{"compound": "Zr3TaSe7Te", "space_group": "Cm", "system": "sheet, 1 layer", "method": "MS-B86bl", "work function [eV]": 4.90}